First-principles data

HfSrP<sub>2</sub> (R-3m) by r2SCAN meta-GGA -> bulk modulus B 83 GPa
OsSi2 (Cmce) by r2SCAN meta-GGA -> TDDFT absorption depth at 30.4 nm 31.7 nm, TDDFT absorption depth at 58.4 nm 10.2 nm, TDDFT reflectance at 30.4 nm 0.66 %, TDDFT reflectance at 58.4 nm 36.9 %
(0001)-oriented Ca<sub>2</sub>N surface (R-3m) by r²SCAN+rVV10 -> surface formation energy 0.57 J m-2
ErKTe<sub>2</sub> (R-3m) by Boltzmann equation in r²SCAN -> off-diagonal fraction κ<sub>OD</sub>/κ<sub>L</sub> at 300 K (BTE, r2SCAN) 3.31 %, ratio of κ<sub>L</sub> in the most conductive direction to that in the least conductive at 300 K (Boltzmann transport, r²SCAN) 2.04, lattice thermal conductivity along the least conductive direction at 300 K (BTE, r2SCAN) 1.61 W/m·K, mean relative phonon linewidth at 300 K (BTE, r2SCAN) 1.49 %, lattice thermal conductivity (κ<sub>xx</sub> + κ<sub>yy</sub> + κ<sub>zz</sub>)/3 at 300 K in r2SCAN 2.73 W/m·K